compound; symmetry; functional; longitudinal (P-wave) modulus fed into AMSET [GPa]
Sn2SiSe6; C2/c; strained cells' stresses (r2SCAN+rVV10); 31
orthorhombic BaCdSe2; Pnma; strained cells' stresses (r2SCAN+rVV10); 69
tetragonal Ag2GeMgO4; I-4; strained cells' stresses (r2SCAN); 118
tetragonal OSeZn2; I-42d; strained cells' stresses (r2SCAN); 145